Formula; Symmetry; System; Method; Remark; Result
Au5Ag; Cmmm, #65; (010)-oriented surface, 12.4 Å thick film; SOGGA; doubtful; electron work function 5.0 eV
CaOCl; C2/m, #12; -; HISS; -; calculated energy band gap 6.3 eV